Relaxed structures from a DFT study of In substituting for Al at the Σ5 (310)[001] symmetric tilt grain boundary in θ-CuAl2

They can include metastable forms and reference structures, such as a clean host or a free molecule. Learned potentials proposed many of the starting structures, and made any amorphous part.

A slab (111 Al, 56 Cu and 1 In atoms), relaxed in r2SCAN with the first 28 atoms held:
168
Lattice="9.5995 0 0 -2.3999 9.4891 0 0 0 38.23" pbc="T T F"
Cu -1.171 4.779 16.171
Cu 1.175 4.779 16.171
Cu 3.628 4.779 16.171
Cu 5.974 4.779 16.171
Al 2.402 2.585 16.505
Al 7.201 2.585 16.505
Al 0.002 8.845 16.641
Al 4.801 8.845 16.641
Al 0.002 6.408 18.136
Al 4.801 6.408 18.136
Cu 1.198 1.093 18.152
Cu 3.605 1.093 18.152
Cu 5.998 1.093 18.152
Cu 8.405 1.093 18.152
Al 0.002 3.423 18.158
Al 4.801 3.423 18.158
Al 2.402 5.254 18.166
Al 7.201 5.254 18.166
Al 2.402 8.339 18.163
Al 7.201 8.339 18.163
Al 0.002 8.835 19.67
Al 4.801 8.835 19.67
Al 2.402 2.576 19.808
Al 7.201 2.576 19.808
Cu -1.171 4.767 20.154
Cu 1.176 4.767 20.154
Cu 3.628 4.767 20.154
Cu 5.975 4.767 20.154
Al 2.411 0.142 6.519
Al 7.211 0.142 6.518
Al 0.008 6.918 6.593
Al 4.809 6.917 6.59
Cu -1.178 4.749 6.793
Cu 3.622 4.749 6.793
Cu 1.202 4.75 6.791
Cu 6.002 4.75 6.79
Al 2.413 8.764 7.14
Al 7.212 8.764 7.141
Al 0.011 2.618 7.184
Al 4.811 2.618 7.185
Al 2.409 3.215 8.349
Al 7.209 3.215 8.348
Al 2.414 6.343 8.288
Al 7.213 6.343 8.288
Cu 1.214 0.98 8.628
Cu 3.605 0.98 8.628
Cu 6.014 0.979 8.628
Cu 8.404 0.979 8.628
Al 0.017 5.065 9.023
Al 4.816 5.065 9.023
Al 0.011 8.249 8.978
Al 4.811 8.248 8.976
Al 0.004 2.604 10.167
Al 4.804 2.604 10.167
Al 2.411 8.931 10.277
Al 7.21 8.931 10.277
Cu -1.19 6.698 10.547
Cu 1.217 6.698 10.548
Cu 3.61 6.698 10.547
Cu 6.017 6.698 10.547
Al 2.412 4.451 10.759
Al 7.211 4.452 10.759
Al 2.406 1.226 10.88
Al 7.207 1.226 10.881
Al 0.007 5.128 12.143
Al 4.807 5.128 12.143
Al 0.008 8.324 12.114
Al 4.808 8.324 12.115
Cu 1.206 2.886 12.4
Cu 3.602 2.885 12.404
Cu 6.005 2.886 12.4
Cu 8.402 2.886 12.404
Al 0.004 0.638 12.688
Al 4.804 0.638 12.689
Al 2.412 6.974 12.778
Al 7.211 6.975 12.778
Al 2.4 4.54 13.943
Al 7.198 4.54 13.943
Al 2.402 1.351 14.066
Al 7.202 1.351 14.064
Cu -1.194 8.602 14.368
Cu 1.201 8.599 14.368
Cu 3.606 8.602 14.369
Cu 6 8.6 14.367
Al 0.002 6.339 14.54
Al 4.802 6.339 14.54
Al 0.003 3.156 14.627
Al 4.802 3.155 14.628
Al 0 0.77 15.908
Al 4.799 0.771 15.909
Al 2.402 6.984 15.894
Al 7.201 6.985 15.892
Al 0 0.752 20.407
Al 4.801 0.751 20.406
Al 2.404 6.972 20.437
Al 7.198 6.971 20.433
Al 0.004 3.139 21.683
Al 4.804 3.139 21.683
Al 0.001 6.321 21.787
Al 4.801 6.319 21.792
Cu -1.192 8.583 21.945
Cu 1.199 8.583 21.953
Cu 3.607 8.585 21.956
Cu 5.999 8.582 21.956
Al 2.404 1.329 22.245
Al 7.202 1.33 22.246
Al 2.402 4.526 22.382
Al 7.198 4.526 22.385
Al 0.006 0.614 23.629
Al 4.805 0.616 23.635
Al 2.415 6.953 23.555
Al 7.206 6.957 23.555
Cu 1.206 2.857 23.898
Cu 3.604 2.857 23.898
Cu 6.005 2.857 23.908
Cu 8.402 2.856 23.903
Al 0.01 5.101 24.172
Al 4.806 5.106 24.177
Al 0.007 8.31 24.207
Al 4.807 8.296 24.22
Al 2.404 1.221 25.449
Al 7.207 1.207 25.446
Al 2.41 4.423 25.532
Al 7.211 4.427 25.535
Cu -1.19 6.681 25.779
Cu 1.217 6.677 25.779
Cu 3.62 6.664 25.815
Cu 6.009 6.668 25.815
Al 0.003 2.59 26.141
Al 4.805 2.59 26.144
Al 2.424 8.911 26.058
Al 7.192 8.919 26.061
Al 0.019 5.022 27.301
Al 0.008 8.271 27.346
Al 4.819 4.996 27.371
Al 4.814 8.199 27.495
Cu 1.207 0.981 27.704
Cu 3.597 0.972 27.701
Cu 6.019 0.952 27.697
Cu 8.394 0.971 27.707
Al 2.408 3.214 27.941
Al 7.212 3.203 27.949
Al 2.434 6.32 28.027
Al 7.193 6.367 28.034
Al 2.388 8.777 29.172
Al 7.197 8.829 29.214
Al 0.006 2.532 29.3
Al 4.812 2.47 29.265
Cu 1.203 4.742 29.542
Cu -1.161 4.781 29.523
Cu 6.021 4.679 29.63
Cu 3.611 4.662 29.65
Al -0.01 7.039 29.66
Al 4.805 6.897 29.885
Al 2.374 0.644 29.993
Al 7.196 0.718 30.016
Al 2.415 6.323 31.067
Al 7.172 6.309 31.109
Al 7.564 3.273 31.306
Cu -1.219 8.435 31.439
Cu 1.171 8.405 31.416
Cu 3.586 8.466 31.373
Cu 5.992 8.474 31.401
Al 4.75 1.054 31.622
Al -0.071 1.152 31.689
Al 4.879 3.687 31.69
In 2.009 3.25 31.839
Al -0.023 5.437 31.864

A slab (111 Al, 56 Cu and 1 In atoms), relaxed in r2SCAN with the first 28 atoms held:
168
Lattice="9.5995 0 0 -2.3999 9.4891 0 0 0 38.23" pbc="T T F"
Cu -1.171 4.779 16.171
Cu 1.175 4.779 16.171
Cu 3.628 4.779 16.171
Cu 5.974 4.779 16.171
Al 2.402 2.585 16.505
Al 7.201 2.585 16.505
Al 0.002 8.845 16.641
Al 4.801 8.845 16.641
Al 0.002 6.408 18.136
Al 4.801 6.408 18.136
Cu 1.198 1.093 18.152
Cu 3.605 1.093 18.152
Cu 5.998 1.093 18.152
Cu 8.405 1.093 18.152
Al 0.002 3.423 18.158
Al 4.801 3.423 18.158
Al 2.402 5.254 18.166
Al 7.201 5.254 18.166
Al 2.402 8.339 18.163
Al 7.201 8.339 18.163
Al 0.002 8.835 19.67
Al 4.801 8.835 19.67
Al 2.402 2.576 19.808
Al 7.201 2.576 19.808
Cu -1.171 4.767 20.154
Cu 1.176 4.767 20.154
Cu 3.628 4.767 20.154
Cu 5.975 4.767 20.154
In 2.41 2.791 5.432
Al 2.417 0.182 6.393
Al 7.202 0.119 6.508
Al 4.817 6.93 6.6
Al 0.005 6.975 6.567
Cu 1.198 4.785 6.742
Cu -1.184 4.794 6.803
Cu 3.622 4.773 6.757
Cu 6.012 4.78 6.811
Al 7.233 8.758 7.134
Al 4.832 2.644 7.196
Al -0.009 2.659 7.203
Al 2.387 8.734 7.152
Al 2.396 6.346 8.311
Al 7.227 6.371 8.304
Al 7.209 3.228 8.353
Al 2.409 3.288 8.488
Cu 1.222 0.994 8.596
Cu 3.597 0.99 8.598
Cu 6.008 0.978 8.603
Cu 8.407 0.984 8.599
Al 0.037 5.065 9.016
Al 4.793 5.064 9.016
Al 0.011 8.248 8.963
Al 4.809 8.255 8.981
Al 0.004 2.602 10.172
Al 4.803 2.595 10.174
Al 2.406 8.935 10.266
Al 7.214 8.925 10.25
Cu 6.017 6.689 10.542
Cu -1.189 6.685 10.552
Cu 1.209 6.705 10.567
Cu 3.612 6.707 10.556
Al 7.21 4.437 10.76
Al 2.409 4.487 10.832
Al 2.406 1.234 10.867
Al 7.204 1.234 10.859
Al 0.004 8.332 12.107
Al 4.809 8.334 12.107
Al -0.004 5.121 12.162
Al 4.817 5.129 12.154
Cu 1.204 2.875 12.411
Cu 3.601 2.882 12.412
Cu 6.005 2.88 12.403
Cu 8.4 2.876 12.405
Al 0.003 0.627 12.675
Al 4.803 0.635 12.682
Al 2.412 6.979 12.785
Al 7.209 6.977 12.781
Al 2.398 4.541 13.946
Al 7.199 4.538 13.941
Al 2.4 1.346 14.066
Al 7.203 1.349 14.068
Cu -1.194 8.601 14.366
Cu 1.201 8.603 14.365
Cu 3.605 8.606 14.369
Cu 5.998 8.601 14.366
Al 0.003 6.342 14.546
Al 4.802 6.343 14.546
Al 0.002 3.157 14.628
Al 4.802 3.156 14.629
Al 0 0.769 15.908
Al 4.798 0.77 15.91
Al 2.402 6.986 15.891
Al 7.201 6.985 15.892
Al 0.001 0.748 20.407
Al 4.8 0.751 20.409
Al 2.402 6.971 20.433
Al 7.202 6.97 20.435
Al 0.005 3.139 21.679
Al 4.805 3.141 21.68
Al 0.003 6.32 21.793
Al 4.802 6.32 21.79
Cu -1.192 8.58 21.954
Cu 1.2 8.58 21.955
Cu 3.607 8.58 21.954
Cu 6 8.579 21.958
Al 2.405 1.328 22.235
Al 7.202 1.326 22.242
Al 2.401 4.53 22.382
Al 7.2 4.531 22.384
Al 0.006 0.618 23.625
Al 4.804 0.614 23.628
Al 2.411 6.952 23.561
Al 7.212 6.953 23.567
Cu 1.206 2.856 23.892
Cu 3.603 2.856 23.89
Cu 6.006 2.856 23.897
Cu 8.401 2.859 23.893
Al 0.005 5.109 24.181
Al 4.806 5.108 24.179
Al 0.007 8.302 24.217
Al 4.805 8.3 24.217
Al 2.404 1.224 25.446
Al 7.21 1.219 25.443
Al 2.406 4.432 25.513
Al 7.207 4.432 25.527
Cu -1.188 6.685 25.816
Cu 1.209 6.679 25.809
Cu 3.611 6.675 25.806
Cu 6.009 6.68 25.807
Al 0.004 2.595 26.129
Al 4.805 2.604 26.132
Al 2.405 8.917 26.057
Al 7.205 8.924 26.059
Al 0.004 5.014 27.33
Al 4.814 5.025 27.34
Al 0.021 8.23 27.462
Al 4.8 8.218 27.463
Cu 1.212 0.976 27.694
Cu 3.602 0.98 27.683
Cu 6.015 0.976 27.68
Cu 8.396 0.977 27.686
Al 2.402 3.223 27.908
Al 7.205 3.224 27.922
Al 7.198 6.346 28.041
Al 2.417 6.359 28.047
Al 0.003 2.53 29.243
Al 4.803 2.506 29.25
Al 2.417 8.811 29.182
Al 7.195 8.814 29.167
Cu 1.213 4.737 29.543
Cu -1.184 4.746 29.591
Cu 3.597 4.714 29.557
Cu 5.991 4.725 29.597
Al 2.424 0.671 29.948
Al 4.766 6.935 29.871
Al 0.042 6.964 29.87
Al 7.189 0.679 29.983
Al 7.214 6.422 30.97
Al 7.214 3.169 31.193
Al 2.395 6.22 31.179
Cu 3.581 8.448 31.403
Cu 1.221 8.501 31.407
Cu 6 8.507 31.384
Cu -1.203 8.567 31.388
Al -0.097 1.202 31.626
Al 4.883 1.156 31.63
Al 4.588 3.822 31.639
Al 0.234 3.863 31.636

A slab (112 Al and 56 Cu atoms), relaxed in r2SCAN with the first 28 atoms held:
168
Lattice="9.5995 0 0 -2.3999 9.4891 0 0 0 38.23" pbc="T T F"
Cu -1.171 4.779 16.171
Cu 1.175 4.779 16.171
Cu 3.628 4.779 16.171
Cu 5.974 4.779 16.171
Al 2.402 2.585 16.505
Al 7.201 2.585 16.505
Al 0.002 8.845 16.641
Al 4.801 8.845 16.641
Al 0.002 6.408 18.136
Al 4.801 6.408 18.136
Cu 1.198 1.093 18.152
Cu 3.605 1.093 18.152
Cu 5.998 1.093 18.152
Cu 8.405 1.093 18.152
Al 0.002 3.423 18.158
Al 4.801 3.423 18.158
Al 2.402 5.254 18.166
Al 7.201 5.254 18.166
Al 2.402 8.339 18.163
Al 7.201 8.339 18.163
Al 0.002 8.835 19.67
Al 4.801 8.835 19.67
Al 2.402 2.576 19.808
Al 7.201 2.576 19.808
Cu -1.171 4.767 20.154
Cu 1.176 4.767 20.154
Cu 3.628 4.767 20.154
Cu 5.975 4.767 20.154
Al 2.405 2.833 5.775
Al 2.418 0.28 6.37
Al 7.204 0.085 6.5
Al 4.805 6.908 6.597
Al 0.012 7.002 6.566
Cu 1.201 4.777 6.729
Cu 3.614 4.748 6.754
Cu -1.179 4.8 6.799
Cu 6.01 4.769 6.813
Al 2.361 8.743 7.14
Al 7.262 8.767 7.122
Al 0.012 2.645 7.171
Al 4.81 2.622 7.165
Al 7.211 3.218 8.327
Al 2.39 6.353 8.303
Al 7.229 6.378 8.293
Al 2.408 3.293 8.534
Cu 1.222 0.998 8.615
Cu 3.598 0.99 8.62
Cu 6.007 0.975 8.585
Cu 8.409 0.983 8.579
Al 0.038 5.067 9.01
Al 4.79 5.06 9.014
Al 0.012 8.252 8.963
Al 4.81 8.251 8.971
Al 0.002 2.608 10.171
Al 4.806 2.594 10.176
Al 7.209 8.924 10.247
Al 2.41 8.935 10.264
Cu -1.19 6.681 10.549
Cu 6.018 6.686 10.534
Cu 1.209 6.705 10.568
Cu 3.611 6.709 10.552
Al 7.211 4.428 10.745
Al 7.206 1.235 10.846
Al 2.406 1.238 10.877
Al 2.409 4.496 10.855
Al 0.003 8.33 12.106
Al 4.81 8.335 12.102
Al -0.008 5.118 12.16
Al 4.822 5.13 12.151
Cu 1.203 2.876 12.419
Cu 3.602 2.885 12.421
Cu 6.006 2.879 12.399
Cu 8.4 2.873 12.401
Al 0.003 0.625 12.672
Al 4.803 0.636 12.681
Al 2.413 6.978 12.785
Al 7.208 6.974 12.779
Al 2.397 4.543 13.949
Al 7.199 4.535 13.939
Al 2.4 1.345 14.069
Al 7.204 1.349 14.066
Cu -1.194 8.6 14.364
Cu 1.201 8.603 14.364
Cu 3.606 8.607 14.368
Cu 5.998 8.601 14.364
Al 0.003 6.341 14.545
Al 4.802 6.343 14.544
Al 0 3.157 14.63
Al 4.804 3.156 14.63
Al 0 0.767 15.908
Al 4.798 0.77 15.911
Al 2.402 6.986 15.89
Al 7.2 6.986 15.892
Al 0.001 0.748 20.407
Al 4.8 0.751 20.408
Al 2.402 6.971 20.432
Al 7.202 6.97 20.435
Al 0.005 3.139 21.679
Al 4.804 3.141 21.68
Al 0.003 6.32 21.792
Al 4.802 6.32 21.79
Cu -1.192 8.58 21.954
Cu 1.2 8.58 21.955
Cu 3.607 8.58 21.954
Cu 6 8.58 21.958
Al 2.405 1.328 22.236
Al 7.202 1.325 22.241
Al 2.401 4.53 22.382
Al 7.2 4.531 22.384
Al 0.006 0.618 23.625
Al 4.805 0.614 23.628
Al 2.411 6.952 23.56
Al 7.211 6.953 23.566
Cu 1.206 2.856 23.892
Cu 3.603 2.856 23.89
Cu 6.006 2.856 23.896
Cu 8.401 2.86 23.892
Al 0.005 5.109 24.181
Al 4.805 5.108 24.179
Al 0.006 8.302 24.216
Al 4.804 8.3 24.216
Al 2.404 1.224 25.446
Al 7.209 1.219 25.443
Al 2.406 4.432 25.513
Al 7.207 4.433 25.527
Cu -1.188 6.685 25.815
Cu 1.209 6.679 25.808
Cu 3.61 6.676 25.806
Cu 6.008 6.68 25.806
Al 0.004 2.595 26.129
Al 4.805 2.604 26.131
Al 2.405 8.917 26.057
Al 7.205 8.924 26.059
Al 0.004 5.015 27.33
Al 4.814 5.026 27.34
Al 0.02 8.23 27.461
Al 4.799 8.219 27.462
Cu 1.211 0.976 27.693
Cu 3.601 0.98 27.683
Cu 6.014 0.976 27.68
Cu 8.395 0.977 27.685
Al 2.402 3.224 27.908
Al 7.205 3.224 27.922
Al 7.198 6.346 28.04
Al 2.417 6.359 28.046
Al 0.003 2.531 29.243
Al 4.803 2.506 29.25
Al 2.416 8.812 29.182
Al 7.194 8.814 29.167
Cu 1.213 4.737 29.543
Cu -1.184 4.746 29.59
Cu 3.597 4.714 29.557
Cu 5.991 4.725 29.596
Al 2.423 0.671 29.947
Al 4.766 6.936 29.871
Al 0.041 6.964 29.869
Al 7.189 0.678 29.982
Al 7.214 6.423 30.97
Al 7.214 3.168 31.193
Al 2.395 6.221 31.177
Cu 3.581 8.448 31.403
Cu 1.221 8.501 31.407
Cu 6 8.507 31.384
Cu -1.203 8.568 31.388
Al -0.097 1.202 31.625
Al 4.883 1.156 31.63
Al 4.588 3.822 31.638
Al 0.233 3.863 31.635

A slab (111 Al, 56 Cu and 1 In atoms), relaxed in r2SCAN with the first 28 atoms held:
168
Lattice="9.5995 0 0 -2.3999 9.4891 0 0 0 38.23" pbc="T T F"
Cu -1.171 4.779 16.171
Cu 1.175 4.779 16.171
Cu 3.628 4.779 16.171
Cu 5.974 4.779 16.171
Al 2.402 2.585 16.505
Al 7.201 2.585 16.505
Al 0.002 8.845 16.641
Al 4.801 8.845 16.641
Al 0.002 6.408 18.136
Al 4.801 6.408 18.136
Cu 1.198 1.093 18.152
Cu 3.605 1.093 18.152
Cu 5.998 1.093 18.152
Cu 8.405 1.093 18.152
Al 0.002 3.423 18.158
Al 4.801 3.423 18.158
Al 2.402 5.254 18.166
Al 7.201 5.254 18.166
Al 2.402 8.339 18.163
Al 7.201 8.339 18.163
Al 0.002 8.835 19.67
Al 4.801 8.835 19.67
Al 2.402 2.576 19.808
Al 7.201 2.576 19.808
Cu -1.171 4.767 20.154
Cu 1.176 4.767 20.154
Cu 3.628 4.767 20.154
Cu 5.975 4.767 20.154
In 4.823 2.262 6.401
Al 2.459 0.195 6.487
Al 7.16 0.254 6.482
Al 0.057 6.92 6.564
Al 4.782 6.967 6.552
Cu 1.212 4.724 6.789
Cu 3.643 4.745 6.753
Cu -1.18 4.758 6.805
Cu 6.004 4.788 6.76
Al 7.201 8.839 7.064
Al 0.002 2.632 7.215
Al 2.425 8.695 7.225
Al 7.221 6.42 8.241
Al 2.495 3.188 8.312
Al 7.123 3.202 8.32
Al 2.42 6.274 8.308
Cu 1.225 0.983 8.615
Cu 8.395 0.985 8.621
Cu 3.616 0.959 8.665
Cu 6.003 0.963 8.676
Al 0.003 5.067 9.018
Al 4.84 5.069 8.995
Al 0.011 8.239 8.964
Al 4.816 8.249 8.965
Al 4.807 2.618 10.15
Al 0.006 2.6 10.162
Al 2.412 8.912 10.301
Al 7.212 8.934 10.258
Cu -1.192 6.698 10.54
Cu 3.617 6.686 10.546
Cu 6.024 6.7 10.532
Cu 1.217 6.685 10.553
Al 2.43 4.44 10.738
Al 7.202 4.443 10.739
Al 2.407 1.227 10.88
Al 7.208 1.225 10.886
Al 0.006 5.13 12.143
Al 4.816 5.123 12.131
Al 0.009 8.321 12.112
Al 4.811 8.316 12.114
Cu 1.211 2.889 12.389
Cu 3.607 2.887 12.406
Cu 6.006 2.885 12.406
Cu 8.403 2.888 12.393
Al 0.004 0.635 12.678
Al 4.807 0.643 12.696
Al 2.413 6.974 12.777
Al 7.213 6.967 12.776
Al 2.401 4.539 13.943
Al 7.202 4.536 13.944
Al 2.401 1.352 14.064
Al 7.208 1.351 14.066
Cu -1.194 8.602 14.367
Cu 1.2 8.601 14.367
Cu 3.608 8.602 14.371
Cu 6.002 8.599 14.367
Al 0.001 6.338 14.54
Al 4.803 6.336 14.534
Al 0.004 3.156 14.622
Al 4.804 3.158 14.63
Al -0.002 0.771 15.906
Al 4.8 0.771 15.909
Al 2.401 6.983 15.889
Al 7.201 6.984 15.891
Al 0 0.748 20.407
Al 4.801 0.746 20.407
Al 2.4 6.971 20.434
Al 7.2 6.971 20.434
Al 0.005 3.138 21.677
Al 4.804 3.138 21.676
Al 0.001 6.32 21.792
Al 4.801 6.32 21.791
Cu -1.195 8.58 21.955
Cu 1.198 8.579 21.958
Cu 3.605 8.579 21.954
Cu 5.998 8.58 21.957
Al 2.402 1.326 22.244
Al 7.202 1.326 22.244
Al 2.401 4.529 22.381
Al 7.2 4.529 22.38
Al 0.004 0.616 23.631
Al 4.803 0.616 23.63
Al 2.407 6.954 23.565
Al 7.207 6.954 23.565
Cu 1.206 2.859 23.894
Cu 3.603 2.861 23.892
Cu 6.005 2.859 23.894
Cu 8.402 2.861 23.892
Al 0.004 5.106 24.184
Al 4.804 5.107 24.183
Al 0.002 8.297 24.218
Al 4.802 8.297 24.217
Al 2.408 1.218 25.434
Al 7.208 1.218 25.433
Al 2.406 4.424 25.535
Al 7.205 4.423 25.535
Cu -1.191 6.674 25.814
Cu 1.207 6.673 25.81
Cu 3.609 6.674 25.813
Cu 6.006 6.673 25.809
Al 2.408 8.913 26.05
Al 0.006 2.602 26.123
Al 4.806 2.601 26.123
Al 7.208 8.913 26.05
Al 0.009 5.012 27.339
Al 4.809 5.012 27.339
Al 0.012 8.228 27.451
Al 4.811 8.228 27.451
Cu 1.214 0.976 27.672
Cu 3.606 0.976 27.67
Cu 6.014 0.976 27.672
Cu 8.405 0.976 27.67
Al 2.406 3.21 27.944
Al 7.206 3.21 27.943
Al 2.406 6.376 28.048
Al 7.205 6.375 28.048
Al 0.006 2.525 29.246
Al 4.806 2.525 29.246
Al 2.412 8.835 29.191
Al 7.211 8.835 29.191
Cu -1.189 4.746 29.589
Cu 1.202 4.747 29.588
Cu 3.611 4.747 29.589
Cu 6.002 4.747 29.588
Al 2.409 0.63 29.932
Al 7.209 0.63 29.932
Al 0.005 6.981 29.866
Al 4.805 6.981 29.865
Al 2.406 6.385 31.032
Al 7.205 6.385 31.031
Al 2.41 3.05 31.089
Al 7.21 3.05 31.09
Cu -1.204 8.519 31.421
Cu 1.217 8.518 31.419
Cu 3.596 8.519 31.421
Cu 6.017 8.518 31.42
Al 0.004 1.197 31.632
Al 4.804 1.197 31.63
Al 0.012 3.913 31.705
Al 4.812 3.914 31.704
